First-principles data

Calculations on the Ti-V-Mn compound TiV2Mn (Immm) with DFT-r2SCAN yield a ΔH_f of -0.1 eV atom⁻¹.

Calculations on the Ca-Al compound CaAl3 (Pmmn) with DFT-r2SCAN yield a ΔH_f of -0.2 eV atom⁻¹.

Calculations on Cs2CaPd3F12 (R-3m) with DFT-r2SCAN yield a ΔH_f of -2.3 eV atom⁻¹.

Calculations on barium indium tin bromide (BaIn2SnBr6) (R3) with r2SCAN+rVV10 yield a ΔH_f of -1.2 eV atom⁻¹.